Calculated properties

## the reaction Si2H6* → SiH3SiH2* + H* on Rh(111) precovered with 11.9 F per nm², 1.01 nm² cell
rev-vdW-DF2 results
remark: this method missed its lab check on clean surfaces' barriers; the saddle has no imaginary mode on a rigid slab; a reactant or product has no intact minimum
TS energy vs. gas-phase reactant: -0.88 eV